* amorphous InGaZnO4 cooled from the melt at 270 K/ps, Ga atom (neighbours O at 1.85, 1.87 and 1.92 Å; H at 1.57 Å; nearest metal Zn at 3.04 Å; 1.57 Å from the defect) at an O vacancy holding two H (charge +2; as one H on metal and a hydroxyl; the missing O was bonded to 2 In and 1 Ga; nearest metals Ga at 1.8 Å, In at 2.4 Å, Zn at 2.9 Å, In at 3.0 Å and In at 3.7 Å): HSE06 ΔSCF on r2SCAN geometries (remark: not checked against measurements; a learned potential made the glass; without the cell's charged background, about 0.2 eV higher per unit of positive charge) Ga 2p chemical shift in binding energy, referenced to the average of all Ga sites in the defect-free film 0.19 eV